DFT results

- ordered MoAs0.25P1.75 (P1): PET-OMat-S (machine-learned potential) bulk modulus B 165 GPa